First-principles data

Si dangling bond (backed by three Si) with added SH near the interface of SiO2 on Si0.75Ge0.25(001) strained to Si, 0.8 Å into the Si0.75Ge0.25 from interface 2; DFT-r2SCAN (remark: one site in one model; the site was built around H, so may be tight; a lower structure may be missing; its depth differs with its charge; not checked against measurements); passivation reaction energy (negative if exothermic) exchanging atoms with orthorhombic S8 and H2 molecules (Fermi level at mid-gap of Si0.75Ge0.25) -1.03 eV; energy of passivation by H₂S with release of 1/2 H₂ (exothermic if negative), Fermi level at mid-gap of Si₀.₇₅Ge₀.₂₅ -0.75 eV